HSE06 predicts that a chemically disordered alloy of Al0.75Pd0.25F3 (R-3c) has a calculated energy band gap of 2.37 eV.